Simulation summary

clean InN(11-20) surface, reaction Mg(C5H5)2(g) → MgC5H5* + C5H5* (dissociative adsorption; MgC5H5 goes to the N atom and C5H5 to the In atom) at two top atoms that face each other across a trough (bare In and bare N), in-plane supercell area 1.40 nm² / r2SCAN+rVV10 / d_Mg-N (new bond, final state) 2.42 angstrom / d_C-In (new bond, final state) 2.40 angstrom